Computed values

amorphous HfAl2O5, interstitial O by HSE06 (remark: this method missed its lab check; a learned potential made the glass; only 2 of 6 sites gave a value) -> SD of vertical charge transition level from E<sub>VBM</sub> across defect sites (q: -2 → -1) 0.47 eV
a-(Al<sub>2</sub>O<sub>3</sub>)<sub>0.315</sub>(SiO<sub>2</sub>)<sub>0.601</sub>(P<sub>2</sub>O<sub>5</sub>)<sub>0.084</sub> by r²SCAN+rVV10 (remark: a learned potential made the glass) -> κ<sub>min</sub> (Cahill-Pohl, 300 K) 1.1 W/(m·K), high-temperature limit of the Cahill-Pohl minimum thermal conductivity 1.3 W/(m·K), P-wave velocity V<sub>P</sub> 6.20 km s⁻¹, transverse speed of sound 3.65 km s⁻¹
amorphous Sn58Al23In19 oxide by r²SCAN+rVV10 (remark: a learned potential made the glass) -> high-frequency relative permittivity (ε<sub>∞</sub>) 4.06, static permittivity ε<sub>s</sub> 14.5
a-O<sub>60</sub>In<sub>40</sub>, Mn<sub>In</sub>, site-averaged by HSE06 (remark: this method missed its lab check; a learned potential made the glass; only 1 of 6 sites gave a value) -> +1 → 0 charge transition level above the valence band top, atoms fixed in the relaxed structure of charge state +1 2.87 eV, vertical CTL (+1 → 0) depth from the CBM -0.66 eV
amorphous As16Sn13Se71 by r²SCAN+rVV10 (remark: a learned potential made the glass) -> density 4.59 g/cm³
a-(HfO<sub>2</sub>)<sub>0.6</sub>(SiO<sub>2</sub>)<sub>0.35</sub>(MgO)<sub>0.05</sub> by r²SCAN with HSE06's shift (remark: a learned potential made the glass) -> computed optical gap E<sub>opt</sub> from Tauc extrapolation 5.759 eV, refractive index at a wavelength of 633 nm 1.867
amorphous Ni50B35Ta15 by r²SCAN (remark: a learned potential made the glass; not converged) -> Seebeck coefficient (300 K) 2.1 uV/K
a-C<sub>61</sub>Si<sub>39</sub> (2.719 g/cm3) by r²SCAN+rVV10 (remark: a learned potential made the glass; this method failed its lab check; its conductivities tend to be low) -> κ<sub>AF</sub>(300 K) 1.27 W/(m·K), thermal diffusivity α at 300 K 0.613 mm²/s